DFT results

Q: What does r2SCAN meta-GGA give for NaZnAsO4 (P63)?
A: The number of electrons in occupied 2p states per O atom is 5.1 and the O 2p-band center vs. VBM (occupied states) is -2.16 eV.